First-principles data

rhombohedral Ga3AlP3Sb(11-20) in R3m, thickness t = 9.9 Å by r2SCAN+D4 → ionization energy 5.08 eV
hexagonal SrGaSi(11-20) in P-6m2, thickness t = 4.2 Å by PBEsol (remark: doubtful) → N(E) within ~0.2 eV of EF 0.911 states/eV per atom
trigonal HfCuSn in P31m, Au_Cu defect, sublattice concentration 1/9 by r2SCAN → cell parameter a 6.498 angstrom, c lattice constant 4.578 angstrom, average of the 8 shortest interatomic distances from the doping site 2.800 angstrom, relative change in mean atomic volume 1.312 %
tetragonal BaCuAs in I41md, S_As defect, sublattice concentration 1/10 by r2SCAN+rVV10 → calculated largest gap near EF 0.323 eV, calculated electronic gap between occupied and empty levels 0.000 eV
D03 Mn3Si by r2SCAN+rVV10 (remark: doubtful: the cells may be in different spin or electronic states, so their differences needn't come from the stated change) → net magnetization 0.75 μB per atom
rock-salt HfN in Fm-3m by rSCAN → N(E) within ~0.4 eV of EF 0.293 states/eV per atom
orthorhombic LaCrS3(001) in Pnma, thickness t = 19.4 Å by r2SCAN → specific surface energy 0.84 J/m²
monoclinic MnSnSe4 in C2/m by rVV10 → N(E) within ~0.2 eV of EF 0.308 states/eV per atom, spin polarization near the Fermi level -5.40 %, shear modulus (VRH average) 16.77 GPa, aggregate Young's modulus Y (VRH) 44.02 GPa, highest spin moment of any atom 2.928 μB, ν_VRH 0.312
cubic InAu3 in Fm-3m by HSE06 → N(E) within ~0.4 eV of EF 0.232 states/eV per atom
tetragonal KAgC2(110) in P4/mmm, thickness t = 14.9 Å by r2SCAN+rVV10 → calculated min. direct gap 2.539 eV
hexagonal Zr4SnC2Se(11-20) in P-6m2, thickness t = 8.5 Å by r2SCAN → specific surface energy 1.97 J/m²
Pd3Te2, (010) slab, film thickness ~11 Å by HSE03 → work function Φ 4.72 eV
monoclinic Y6CoCu5 in C2/m, Li_Cu defect (site 2 of 3), sublattice concentration 1/10 by HSE06 → energy of substitution 0.59 eV
Fr3HCl2 in P-3m1, Cs substituting for Fr (next to 3 Cl and 3 H), 1 in 12 by PBEsol → energy of substitution -0.17 eV
tetragonal MnPdNiGa(100) in I-4m2, thickness t = 5.7 Å by HSE06 → calculated band-gap energy 0.00 eV
L10 VIr in P4/mmm, Ga_Ir defect, Ga doping level: 6.25% by r2SCAN → cell parameter a 2.728 angstrom, c lattice constant 3.670 angstrom, average of the 12 shortest interatomic distances from the doping site 2.728 angstrom, relative change in mean atomic volume 0.072 %